Computed values

Task: estimate the r2SCAN+rVV10 result for orthorhombic InS [Pnnm].
Answer: ρ_calc 5.11 g/cm^3, E_hull (compound itself excluded from the hull) -35 meV atom⁻¹ and cohesive energy per atom 3.55 eV per atom
In experiments on it, the density is 5.2 g/cm³ (orthorhombic, 298 K).

Task: estimate the r2SCAN+U result for Bi2MnScO6 [C2/c].
Answer: ρ_calc 7.80 g/cm^3 and E_hull (compound itself excluded from the hull) 33 meV atom⁻¹